## Sr2Zr3O8 [C2/m]
rigid-ion Morse (force field) results
volume: 15.9 Å^3/atom

## gamma-MoC
SevenNet-l3i5 (machine-learned potential) results
volume: 10.5 Å^3/atom

## Rb2SnBr2Cl4 [I4/mmm, #139]
HISS results
volume: 31.7 Å^3/atom

## Hf3TiS2Se4Te2 [Cm, #8]
rev-vdW-DF2 results
volume: 25.0 Å^3/atom

## Co2Al3Ga [Pn-3m, #224]
BEEF-vdW results
volume: 15.2 Å^3/atom

## CaNb2IrPt [Fmm2, #42]
BEEF-vdW results
volume: 21.5 Å^3/atom

## Mg2CdZnO4 [Cm, #8]
DFT (PBEsol) results
volume: 12.9 Å^3/atom

## Ga2AlAs3 [Cc, #9]
HSE06 hybrid DFT results
volume: 22.9 Å^3/atom

## SrCdH4F8 [F222]
SevenNet-l3i5 (machine-learned potential) results
volume: 11.9 Å^3/atom

## Zn4Se2STe [I-42m, #121]
SevenNet-l3i5 (machine-learned potential) results
volume: 24.1 Å^3/atom

## NbPdZn2 [P4/mmm]
PET-MAD-S 1.6 (machine-learned potential) results
volume: 14.9 Å^3/atom

## Cs3K2AgSb2 [C2/m]
HSE06 hybrid DFT results
volume: 42.6 Å^3/atom